Calculated properties

Within r2SCAN+rVV10, tetragonal Au<sub>3</sub>Ba<sub>2</sub>Bi<sub>4</sub>In (space group P-4m2, no. 115) is found to have a number of electrons in occupied 5p states per Ba atom of 6.0, a band center ε_5p − E<sub>F</sub> of occupied Ba states of -14.46 eV, a number of electrons in occupied 5d states per Au atom of 9.7, a band center ε_5d − E<sub>F</sub> of occupied Au states of -4.72 eV, a number of electrons in occupied 5s states per In atom of 1.4 and a band center ε_5s − E<sub>F</sub> of occupied In states of -5.36 eV.
triclinic Ag<sub>2</sub>S<sub>5</sub>Sb<sub>2</sub> (space group P-1, no. 2) was studied in r2SCAN, where its number of electrons in occupied 4d states per Ag atom equals 9.8, its occupied Ag 4d band center relative to the valence band maximum equals -3.58 eV, its number of electrons in occupied 5s states per Sb atom equals 1.9, its occupied Sb 5s band center relative to the valence band maximum equals -8.65 eV, its number of electrons in occupied 5p states per Sb atom equals 2.4 and its number of electrons in occupied 3p states per S atom equals 4.6.
cubic CdCu<sub>3</sub>F<sub>12</sub>K<sub>4</sub> (space group Im-3m, no. 229) was studied in r2SCAN+U, where its number of electrons in occupied 2p states per F atom equals 5.8 and its occupied F 2p band center relative to the valence band maximum equals -3.87 eV.
tetragonal OSU (space group P4/nmm, no. 129) was studied in r2SCAN, where its number of electrons in occupied 3p states per S atom equals 4.5 and its band center ε_3p − E<sub>F</sub> of occupied S states equals -3.11 eV.
C14H18MgO (space group C2/c) was studied in r2SCAN+rVV10, where its number of electrons in occupied 1s states per H atom equals 0.7, its occupied H 1s band center relative to the valence band maximum equals -6.07 eV, its number of electrons in occupied 2p states per C atom equals 3.0, its occupied C 2p band center relative to the valence band maximum equals -4.71 eV, its number of electrons in occupied 2p states per O atom equals 4.5 and its occupied O 2p band center relative to the valence band maximum equals -5.10 eV.
Within r2SCAN, tetragonal ordered Mg<sub>0.5</sub>Zn<sub>0.5</sub>Zr<sub>3</sub> (space group P4/mmm, no. 123) is found to have a number of electrons in occupied 4d states per Zr atom of 3.3, a band center ε_4d − E<sub>F</sub> of occupied Zr states of -1.23 eV, a number of electrons in occupied 3d states per Zn atom of 9.9 and a band center ε_3d − E<sub>F</sub> of occupied Zn states of -6.71 eV.
rhombohedral Ca<sub>2</sub>Cl<sub>6</sub>GaNa (space group R3, no. 146) was studied in r2SCAN+rVV10, where its number of electrons in occupied 4s states per Ga atom equals 2.0, its occupied Ga 4s band center relative to the valence band maximum equals -2.40 eV, its number of electrons in occupied 4p states per Ga atom equals 0.8, its number of electrons in occupied 3p states per Cl atom equals 5.7 and its occupied Cl 3p band center relative to the valence band maximum equals -2.34 eV.
trigonal AtBiO<sub>6</sub>Ra (space group P312, no. 149) was studied in r2SCAN, where its number of electrons in occupied 2p states per O atom equals 5.0 and its occupied O 2p band center relative to the valence band maximum equals -2.39 eV.
Within r2SCAN, La2PdPtSn4 (space group Amm2) is found to have a number of electrons in occupied 5d states per Pt atom of 9.0, a band center ε_5d − E<sub>F</sub> of occupied Pt states of -3.76 eV, a number of electrons in occupied 5s states per Sn atom of 1.4, a band center ε_5s − E<sub>F</sub> of occupied Sn states of -7.84 eV, a number of electrons in occupied 5p states per Sn atom of 2.7 and a band center ε_5p − E<sub>F</sub> of occupied Sn states of -3.05 eV.
orthorhombic MnZr<sub>3</sub> (space group Cmcm, no. 63) was studied in r2SCAN, where its number of electrons in occupied 4d states per Zr atom equals 3.1, its band center ε_4d − E<sub>F</sub> of occupied Zr states equals -1.51 eV, its number of electrons in occupied 3d states per Mn atom equals 5.6 and its band center ε_3d − E<sub>F</sub> of occupied Mn states equals -2.88 eV.
triclinic BBa<sub>3</sub>Br<sub>3</sub>O<sub>3</sub> (space group P-1, no. 2) was studied in r2SCAN+rVV10, where its number of electrons in occupied 5p states per Ba atom equals 5.9, its occupied Ba 5p band center relative to the valence band maximum equals -10.94 eV, its number of electrons in occupied 2p states per B atom equals 1.1, its occupied B 2p band center relative to the valence band maximum equals -3.68 eV, its number of electrons in occupied 2p states per O atom equals 5.2 and its occupied O 2p band center relative to the valence band maximum equals -2.10 eV.
Within r2SCAN+rVV10, monoclinic Au<sub>3</sub>Sb<sub>2</sub>Sn<sub>2</sub> (space group C2/m, no. 12) is found to have a number of electrons in occupied 5s states per Sb atom of 1.8, a band center ε_5s − E<sub>F</sub> of occupied Sb states of -9.59 eV, a number of electrons in occupied 5p states per Sb atom of 3.4 and a band center ε_5p − E<sub>F</sub> of occupied Sb states of -3.63 eV.
tetragonal CsF<sub>4</sub>KSn (space group I4mm, no. 107) was studied in r2SCAN+rVV10, where its number of electrons in occupied 5p states per Cs atom equals 5.9, its occupied Cs 5p band center relative to the valence band maximum equals -7.20 eV, its number of electrons in occupied 3p states per K atom equals 6.0, its occupied K 3p band center relative to the valence band maximum equals -11.99 eV, its number of electrons in occupied 5s states per Sn atom equals 1.6 and its occupied Sn 5s band center relative to the valence band maximum equals -3.41 eV.
Sc3TlC (space group Pm-3m) was studied in r2SCAN, where its number of electrons in occupied 2p states per C atom equals 3.5 and its band center ε_2p − E<sub>F</sub> of occupied C states equals -2.54 eV.
Within r2SCAN, tetragonal Al<sub>4</sub>CuPd<sub>3</sub>Y<sub>2</sub> (space group P-4m2, no. 115) is found to have a number of electrons in occupied 4d states per Y atom of 1.9, a band center ε_4d − E<sub>F</sub> of occupied Y states of -2.21 eV, a number of electrons in occupied 4d states per Pd atom of 9.3, a band center ε_4d − E<sub>F</sub> of occupied Pd states of -3.86 eV, a number of electrons in occupied 3d states per Cu atom of 9.7 and a band center ε_3d − E<sub>F</sub> of occupied Cu states of -3.40 eV.
Within r2SCAN+rVV10, orthorhombic Ba<sub>8</sub>Bi<sub>3</sub>Sb<sub>2</sub> (space group Cmmm, no. 65) is found to have a number of electrons in occupied 5p states per Ba atom of 6.0, a band center ε_5p − E<sub>F</sub> of occupied Ba states of -14.58 eV, a number of electrons in occupied 6s states per Bi atom of 1.8, a band center ε_6s − E<sub>F</sub> of occupied Bi states of -10.31 eV, a number of electrons in occupied 6p states per Bi atom of 4.9 and a band center ε_6p − E<sub>F</sub> of occupied Bi states of -1.84 eV.
Ba2Au4SnBi3 (space group P-4m2) was studied in r2SCAN+rVV10, where its number of electrons in occupied 5p states per Sn atom equals 3.0, its band center ε_5p − E<sub>F</sub> of occupied Sn states equals -2.83 eV, its number of electrons in occupied 6s states per Bi atom equals 1.9, its band center ε_6s − E<sub>F</sub> of occupied Bi states equals -11.21 eV, its number of electrons in occupied 6p states per Bi atom equals 3.8 and its band center ε_6p − E<sub>F</sub> of occupied Bi states equals -3.12 eV.
orthorhombic AuPdScY (space group Amm2, no. 38) was studied in r2SCAN, where its number of electrons in occupied 5d states per Au atom equals 9.5 and its band center ε_5d − E<sub>F</sub> of occupied Au states equals -5.48 eV.
tetragonal Ga<sub>2</sub>MgRu<sub>2</sub> (space group P4/mbm, no. 127) was studied in r2SCAN, where its number of electrons in occupied 4d states per Ru atom equals 7.7, its band center ε_4d − E<sub>F</sub> of occupied Ru states equals -1.98 eV, its number of electrons in occupied 4s states per Ga atom equals 1.1, its band center ε_4s − E<sub>F</sub> of occupied Ga states equals -6.97 eV, its number of electrons in occupied 4p states per Ga atom equals 2.2 and its band center ε_4p − E<sub>F</sub> of occupied Ga states equals -3.39 eV.
tetragonal Ge<sub>2</sub>Ru<sub>2</sub>Tb (space group I4/mmm, no. 139) was studied in r2SCAN, where its number of electrons in occupied 4p states per Ge atom equals 2.8 and its band center ε_4p − E<sub>F</sub> of occupied Ge states equals -3.55 eV.
Cs4MnCl6 (space group Cc) was studied in r2SCAN+U+rVV10, where its number of electrons in occupied 5p states per Cs atom equals 6.0, its occupied Cs 5p band center relative to the valence band maximum equals -6.54 eV, its number of electrons in occupied 3d states per Mn atom equals 5.2, its occupied Mn 3d band center relative to the valence band maximum equals -2.38 eV, its number of electrons in occupied 3p states per Cl atom equals 5.7 and its occupied Cl 3p band center relative to the valence band maximum equals -1.27 eV.
monoclinic GaNi<sub>4</sub>Ta (space group C2/m, no. 12) was studied in r2SCAN, where its number of electrons in occupied 5d states per Ta atom equals 4.2, its band center ε_5d − E<sub>F</sub> of occupied Ta states equals -3.17 eV, its number of electrons in occupied 3d states per Ni atom equals 8.8, its band center ε_3d − E<sub>F</sub> of occupied Ni states equals -2.03 eV, its number of electrons in occupied 4s states per Ga atom equals 1.2 and its band center ε_4s − E<sub>F</sub> of occupied Ga states equals -7.88 eV.
Within r2SCAN, hexagonal AgLaSi (space group P6<sub>3</sub>/mmc, no. 194) is found to have a number of electrons in occupied 5d states per La atom of 2.0, a band center ε_5d − E<sub>F</sub> of occupied La states of -2.56 eV, a number of electrons in occupied 4f states per La atom of 0.2, a band center ε_4f − E<sub>F</sub> of occupied La states of -1.79 eV, a number of electrons in occupied 4d states per Ag atom of 9.7 and a band center ε_4d − E<sub>F</sub> of occupied Ag states of -5.55 eV.
Within r2SCAN, Sc6AsS5 (space group C2/m) is found to have a number of electrons in occupied 3p states per S atom of 4.8 and a band center ε_3p − E<sub>F</sub> of occupied S states of -5.61 eV.